Computed values

DFT (r2SCAN) gives Fe3Zn [Fm-3m, cubic] a magnetic moment of 1.98 μB/atom.
DFT (r2SCAN) predicts that ordered In0.5Ga0.5As [I-42d, tetragonal] (carriers: electrons, per-atom: 0.1) has a superconducting temperature with 0.1 electrons per atom in r2SCAN of 2.0 K, a superconducting temperature by anisotropic theory with 0.1 electrons per atom in r2SCAN of 2.1 K, an electron-phonon coupling λ with 0.1 electrons per atom in r2SCAN of 0.62 and a logarithmic mean energy of the phonons that couple with 0.1 electrons per atom in r2SCAN of 8.0 meV.
DD-r²SCANH with spin-orbit coupling predicts that CsTlIn2O4 [I-4] has a computed band gap of 4.14 eV.
DFT (r2SCAN) gives NiAs-type aluminum arsenide [P63/mmc, hexagonal] a magnetic moment of 0.00 μB/atom.
DFT (r2SCAN) gives GeWO5 [I-4, tetragonal] a volume of 12.0 Å³/atom.
DFT (r2SCAN) gives InHf6N4 [R-3m, rhombohedral] (NSP calculation) a density of 12.94 g/cm³, a cohesive energy of 6.89 eV/atom and a states at Fermi level of 0.255 per eV per atom.
DFT (r2SCAN) predicts that the (0001) surface of Ni2BeSi2 [P-3m1] (no spin) has a work function of 4.80 eV.
at 0 K, r²SCAN gives Cu2ZnTiS4 [I-4] a largest clamped Pockels coefficient r of 6.79 pm/V, a clamped n³r in the best direction of 225.3 pm/V and a largest clamped n³r over the permittivity along the field of 16.63 pm/V.
r²SCAN+rVV10 predicts that MgZnSi2P4 [Pc] has a density of 2.82 g/cm³, an energy above competing phases of 18 meV/atom and a cohesive energy of 3.85 eV/atom.
Boltzmann equation in PET-MAD, on a structure that the potential relaxed and DFT didn't predicts that Cs8CdTl2In8 [P4/nnc, tetragonal] (temperature: 300) has a mean width of the phonons, as a share of their frequency, at 300 K by the Boltzmann equation in a learned potential of 20.26 %.
r²SCAN, Reuss's bound at 300 K gives trigonal yttrium oxyfluoride a Reuss bulk modulus at 300 K by r2SCAN of 137.9 GPa.
DFT (r2SCAN) predicts that LiSiAsO5 [P321, trigonal] has a volume of 10.7 Å³/atom.
DFT (PBEsol) predicts that ScAl2C2 [P-3m1, trigonal] has a shear modulus of 130 GPa and a Young's modulus of 309 GPa.
r²SCAN, intrinsic part, bands filled at 300 K predicts that Ta8MoGa2Sn [P42/mmc, tetragonal] has a spin Hall conductivity in r2SCAN of -540 ħ/e S/cm and a spin Hall conductivity in r2SCAN with the spin along its own flow of 346 ħ/e S/cm.
hybrid DFT (HSE06) gives BiBO3 [R-3c] a computed band gap of 3.72 eV.
r²SCAN+rVV10 predicts that GaAl4Sb5 [R3m] has a formation energy of -0.23 eV/atom.
DFT (r2SCAN) gives Sc3SiTe2 [P-3m1, trigonal] a formation energy of -1.16 eV/atom.
hybrid DFT (HSE06) gives Y4O5S [P-3m1, trigonal] a formation energy of -3.50 eV/atom.
DFT (r2SCAN) predicts that Ni3In2Ga [P6/mmm, hexagonal] has a resistivity at 300 K of a square wire 8 nm wide in r2SCAN of 7.9 μΩ cm.
r²SCAN+DMFT at 600 K, paramagnetic, with an assumed rate for phonons predicts that BaTiHO2 [P4/mmm, tetragonal] (double counting: following, bands: r2scan, kelvin: 600) has a resistivity at 600 K by DMFT of 197 μΩ cm.
r²SCAN with the coupling to phonons gives Cu2Te2Se [P-1, triclinic] a Sommerfeld coefficient γ in r2SCAN of 3.79 mJ/(mol K²).
r²SCAN+U gives Na5NiO4 [Pbca, orthorhombic] a largest atomic moment of 1.86 μB, a magnetisation of 0.00 T and a lead of parallel spins over the best other order of -4 meV per magnetic atom.
DFT (r2SCAN) gives Ag4PbP12 [P21/c, monoclinic] a shear modulus of 28 GPa and a Young's modulus of 72 GPa.
r²SCAN+rVV10 gives Ti4Ge2N7 [R-3m, rhombohedral] a bulk modulus of 152 GPa.
DFT (r2SCAN) predicts that CuAl2-type iron distannide (101) has a work function of 4.29 eV.
r²SCAN+rVV10 predicts that alpha-cadmium diphosphide has a magnetic moment of 0.00 μB/atom.
DFT (r2SCAN) gives Pb6TiO8 [P21, monoclinic] a magnetic moment of 0.00 μB/atom.
DFT (r2SCAN) predicts that Tl3AlF6 [R-3] has a formation energy of -2.74 eV/atom.
r²SCAN+DMFT at 600 K with no U on the anions gives Ni11GaGe6O24 [P-3m1, trigonal] (double counting: following, bands: r2scan, kelvin: 600, wavelength: 5000) a paramagnet's gap in DMFT's optics of 0.0 eV, a reflectance at 5000 nm by DMFT of 72 %, an absorption coefficient at 5000 nm by DMFT of 16.8 per μm, a weight of the conductivity under 0.5 eV by DMFT, as a share of the bands' of 19 %, a solar absorptance of a flat surface by DMFT of 84 % and a daylight transmittance of a metal's 10 nm film by DMFT of 94 %.
strained cells' stresses (r²SCAN+rVV10) gives TlCu2TaTe4 [C2, monoclinic] (temperature: 600, bands: hse06, carriers: holes, doping: 19) a longitudinal modulus, as AMSET was given it of 39 GPa.
r²SCAN+rVV10 gives Ba4PdAs2 (10-1) [Cc, monoclinic] (remark: perhaps lowered by a distortion) a surface energy of 0.66 J/m2.
DFT (r2SCAN) predicts that KGa5SnP6 (11-26) [R3m, rhombohedral] (remark: may be polar) has a surface energy of 0.82 J/m2.